DFT results

- YNi3Zn2 (space group Cmmm): DFT (PBEsol) bulk modulus 137 GPa
- Nb2Mo4IrGa (space group Pm): PET-OMAD-S (machine-learned potential) bulk modulus 225 GPa
- KRbH2F4 (space group I422): DFT (PBEsol) bulk modulus 26 GPa
- Ga4AlP2As3 (space group R3m): DFT (PBEsol) bulk modulus 76 GPa